DFT results

[HISS + one-dimensional multiphonon theory with HSE06 coupling] diamond-cubic Ge in Fd-3m, Sb on Ge's site next to a vacancy of Ge, net spin 2 μB at charge -1 and 1 μB at charge -2 (remark: the spin is unsure; from an extrapolated curve; such values missed their lab check badly, and real capture can be far faster): electron capture cross section by direct multiphonon emission at 300 K for the defect in charge state -1 = 1.9e-19 cm²
[DD-r²SCAN + one-dimensional multiphonon theory with HSE06 coupling] 4H-SiC, complex of a phosphorus dopant on a silicon site and the hydrogen interstitial, quasi-cubic (k) Si site, total magnetic moment 0 μB for q = +2 and 1 μB for q = +1, metastable configuration for q = +1 (remark: one charge is never the lowest (negative U); it has rearranged away from the named sites; the pair isn't bound at some charges; one vibration describes it poorly; from an extrapolated curve; near or past the s-wave limit, so it only shows fast capture; such values missed their lab check badly, and real capture can be far faster): electron capture cross section by direct multiphonon emission at 300 K for the defect in charge state +2 = 8.5e-13 cm²
[HSE06 + one-dimensional multiphonon theory] beta-Si3N4, gallium dopant on a silicon site, net spin moment: 1 μB for charge 0, 0 μB for charge -1 (remark: from an extrapolated curve; near or past the s-wave limit, so it only shows fast capture; such values missed their lab check badly, and real capture can be far faster): hole capture cross-section σp at 300 K via direct multiphonon emission, defect charge q = -1 before capture = 2.3e-13 cm², hole capture cross-section σp at 150 K via direct multiphonon emission, defect charge q = -1 before capture = 4.8e-13 cm², hole capture cross-section σp at 450 K via direct multiphonon emission, defect charge q = -1 before capture = 1.5e-13 cm², hole capture coefficient Cp at 300 K by direct multiphonon capture, initial charge state -1 = 2.7e-06 cm³/s, Ea(σp) near 300 K, q = -1 before capture = -0.03 eV
[r²SCAN + one-dimensional multiphonon theory with HSE06 coupling] α-Al2O3 in R-3c, no. 167, hydrogen interstitial, net spin moment: 1 μB for charge 0, 0 μB for charge -1 (remark: one charge is never the lowest (negative U); such values missed their lab check badly, and real capture can be far faster): electron capture cross section by direct multiphonon emission at 300 K for the defect in charge state 0 = 2.5e-14 cm²
[DD-r²SCAN + one-dimensional multiphonon theory with HSE06 coupling] sinoite (Si2N2O), vacant silicon site, total magnetic moment 0 μB for q = -2 and 1 μB for q = -3, metastable configuration at q = -3 (remark: a lower electronic state was found; the carrier changes its orbital on the way; one vibration describes it poorly; from an extrapolated curve; the repulsion is overstated; depends on where the coupling is taken; such values missed their lab check badly, and real capture can be far faster): electron capture cross section by direct multiphonon emission at 300 K for the defect in charge state -2 = 1.6e-22 cm²
[HISS + one-dimensional multiphonon theory with HSE06 coupling] c-BN, oxygen dopant on a nitrogen site, net spin moment: 0 μB for charge +1, 1 μB for charge 0 (remark: one charge is never the lowest (negative U); from an extrapolated curve; near or past the s-wave limit, so it only shows fast capture; such values missed their lab check badly, and real capture can be far faster): electron capture cross section by direct multiphonon emission at 300 K for the defect in charge state +1 = 2.7e-13 cm²
[HISS + one-dimensional multiphonon theory with HSE06 coupling] zinc-blende Si0.5Ge0.5, nitrogen dopant on a silicon site, alloy with ordered site occupancy, spin-only moment 1 μ_B at charge state 0, 0 μ_B at charge state -1, higher-energy metastable configuration at charge state -1 (remark: the same atoms are lower as another defect; other routes probably dominate; such values missed their lab check badly, and real capture can be far faster): electron capture cross section by direct multiphonon emission at 300 K for the defect in charge state 0 = 2.1e-16 cm²
[HISS + one-dimensional multiphonon theory with HSE06 coupling] bixbyite In2O3, oxygen self-interstitial, net spin moment: 1 μB for charge -1, 0 μB for charge -2 (remark: one charge is never the lowest (negative U); such values missed their lab check badly, and real capture can be far faster): electron capture cross section by direct multiphonon emission at 300 K for the defect in charge state -1 = 4.3e-18 cm²
[HISS + one-dimensional multiphonon theory with HSE06 coupling] InGaZnO4 in P2/m, no. 10, nitrogen dopant on an oxygen site, cation-ordered model, O sublattice site surrounded by 2 Ga + 2 Zn at 1.99 Å on average, spin moment 2 μB at charge +1 and 1 μB at charge 0, higher-energy local minimum at charge 0 (remark: one charge is never the lowest (negative U); other routes probably dominate; depends on where the coupling is taken; such values missed their lab check badly, and real capture can be far faster): electron capture cross section by direct multiphonon emission at 300 K for the defect in charge state +1 = 3.9e-23 cm²
[r²SCAN + one-dimensional multiphonon theory with HSE06 coupling] monoclinic HfO2 in P21/c, Cd on Hf's site, net spin 2 μB at charge +2 and 1 μB at charge +1 (remark: the same atoms are lower as another defect; one charge would lose its carrier to a band; depends on the cell's size; the host also self-traps holes; such values missed their lab check badly, and real capture can be far faster): hole capture cross-section σp at 300 K via direct multiphonon emission, defect charge q = +1 before capture = 3.2e-22 cm²
[HISS + one-dimensional multiphonon theory with HSE06 coupling] wurtzite ZnO in P63mc, vacancy of Zn, net spin 1 μB at charge -1 and 0 μB at charge -2 (remark: from an extrapolated curve; near or past the s-wave limit, so it only shows fast capture; depends on where the coupling is taken; such values missed their lab check badly, and real capture can be far faster): hole capture cross-section σp at 300 K via direct multiphonon emission, defect charge q = -2 before capture = 2e-14 cm²
[DD-r²SCAN + one-dimensional multiphonon theory with HSE06 coupling] diamond cubic Si, hydrogen interstitial, net spin moment: 0 μB for charge +1, 1 μB for charge 0 (remark: one charge is never the lowest (negative U); from an extrapolated curve; other routes probably dominate; such values missed their lab check badly, and real capture can be far faster): electron capture cross section by direct multiphonon emission at 300 K for the defect in charge state +1 = 7.4e-16 cm²
[r²SCAN + one-dimensional multiphonon theory with HSE06 coupling] low quartz (SiO2), lead dopant on a silicon site, net spin moment: 1 μB for charge -1, 0 μB for charge -2 (remark: one vibration describes it poorly; other routes probably dominate; such values missed their lab check badly, and real capture can be far faster): hole capture cross-section σp at 300 K via direct multiphonon emission, defect charge q = -2 before capture = 3e-23 cm²
[HISS + one-dimensional multiphonon theory with HSE06 coupling] monoclinic ZrO2 in P21/c, Si on Zr's site, net spin 1 μB at charge +1 and 0 μB at charge 0, in a metastable form at charge +1 (remark: the host also self-traps holes; near or past the s-wave limit, so it only shows fast capture; such values missed their lab check badly, and real capture can be far faster): hole capture cross-section σp at 300 K via direct multiphonon emission, defect charge q = 0 before capture = 2.6e-14 cm²
[r²SCAN + one-dimensional multiphonon theory with HSE06 coupling] wurtzite GaN in P63mc, Li on Ga's site next to interstitial H, net spin 1 μB at charge 0 and 0 μB at charge -1 (remark: from an extrapolated curve; near or past the s-wave limit, so it only shows fast capture; such values missed their lab check badly, and real capture can be far faster): hole capture cross-section σp at 300 K via direct multiphonon emission, defect charge q = -1 before capture = 2.6e-13 cm²
[HSE06 + one-dimensional multiphonon theory] ordered Hf0.5Zr0.5O2 in Pc, no. 7, copper dopant on a hafnium site, total magnetic moment 3 μB for q = +2 and 4 μB for q = +1, metastable configuration at q = +1 (remark: the same atoms are lower as another defect; one charge is never the lowest (negative U); the host also self-traps holes; such values missed their lab check badly, and real capture can be far faster): hole capture cross-section σp at 300 K via direct multiphonon emission, defect charge q = +1 before capture = 1.9e-17 cm², hole capture cross-section σp at 150 K via direct multiphonon emission, defect charge q = +1 before capture = 6.3e-18 cm², hole capture cross-section σp at 450 K via direct multiphonon emission, defect charge q = +1 before capture = 2.9e-17 cm², hole capture coefficient Cp at 300 K by direct multiphonon capture, initial charge state +1 = 1.4e-10 cm³/s, Ea(σp) near 300 K, q = +1 before capture = 0.03 eV